DFT results

| Compound | System | Theory | Remark | Zr-91 spin-dipolar hyperfine constant A_dip (A∥ = A_iso + 2A_dip) [MHz] |
|---|---|---|---|---|
| m-ZrO2 | nitrogen atom occupying an oxygen lattice site next to a nitrogen atom occupying an oxygen lattice site, charge -1, spin 1/2, on the O site with 4 Zr at a mean 2.21 Å and the O site with 4 Zr at a mean 2.21 Å, about Ci symmetry, nucleus: Zr with 6 O at 2.05 to 2.30 Å and 1 N at 2.18 Å, 2.18 Å from the atom with the most spin, mean of 2 alike | r2SCAN on HSE06 geometries | this charge is never the stable one; the isotropic part lacks core polarization; in a test radical the isotropic part was over 25% off the all-electron value | -2.69 |